Simulation summary

When the InP(110)–Rh2Si interface is calculated with DFT (r2SCAN), the interface energy is 0.869 J/m2.
When the CdTe(001)–Sc3Si5 interface is calculated with DFT (r2SCAN), the interface energy is -0.291 J/m2.
When Lu on Si(110) is calculated with DFT (r2SCAN), the interface energy is -1.47 J/m2.
When the GaSb(001)–Y interface is calculated with DFT (r2SCAN), the interface energy is -2.64 J/m2.
When the AlGaSb2(001)–MoSi2 interface is calculated with DFT (r2SCAN), the interface energy is 1.92 J/m2.
We ran DFT (r2SCAN) on the CdSe(000-1)–ZrB2 interface and found that its interface energy is 0.604 J/m2.
We ran DFT (r2SCAN) on the BP(001)–Nb interface and found that its interface energy is 0.339 J/m2.
We ran DFT (r2SCAN) on the GaAs(001)–Ti3SiC2 interface and found that its interface energy is -0.632 J/m2.
We ran DFT (r2SCAN) on the Si(001)–Na interface and found that its interface energy is 0.353 J/m2.
When the InGaP2(001)–La interface is calculated with DFT (r2SCAN), the interface energy is -4.22 J/m2.
When the InGaAs2(001)–C49-TiSi2 interface is calculated with DFT (r2SCAN), the interface energy is 0.437 J/m2.
When the SiGe(001)–ZrSi interface is calculated with DFT (r2SCAN), the interface energy is 1.66 J/m2.
We ran DFT (r2SCAN) on NiGe on Si(110) and found that its interface energy is 0.650 J/m2.
We ran DFT (r2SCAN) on the InAlAs2(001)–Eu interface and found that its interface energy is -3.06 J/m2.
When the AlAs(001)–IrGe interface is calculated with DFT (r2SCAN), the interface energy is 1.02 J/m2.
We ran DFT (r2SCAN) on the AlGaSb2(110)–PtGe interface and found that its interface energy is 0.177 J/m2.
We ran DFT (r2SCAN) on the Cd2SeTe(001)–Pt interface and found that its interface energy is 0.449 J/m2.
When the Ga2AsP(110)–NiSi2 interface is calculated with DFT (r2SCAN), the interface energy is 0.975 J/m2.
When the InAlAs2(110)–W interface is calculated with DFT (r2SCAN), the interface energy is 2.01 J/m2.
We ran DFT (r2SCAN) on the GaP(001)–Ti interface and found that its interface energy is -1.70 J/m2.
We ran DFT (r2SCAN) on YSb on Ga2AsSb(110) and found that its interface energy is 0.375 J/m2.
We ran DFT (r2SCAN) on Fe/Pb and found that its interfacial energy is 1.02 J/m2 and its separation work per unit interface area is 1.80 J/m2.
We ran DFT (r2SCAN) on Sn on InAlAs2(110) and found that its interface energy is 0.442 J/m2.
When the Si(001)–NiSi interface, with Zr segregated at the interface is calculated with DFT (r2SCAN), the interface energy is 1.08 J/m2.